{"compound": "adsorbate-free amorphous HfO2", "system": "etch step Br2(g) → Br (on 1 Hf) + Br (on 2 Hf and 1 O) (Br2 breaking its Br-Br bond), 1.19 nm² cell", "method": "r²SCAN+rVV10", "remark": "one patch of a glass that a learned potential made", "Bader charge of the reacting Hf at the TS [e]": 2.66, "Bader charge of the reacting O at the TS [e]": -1.00}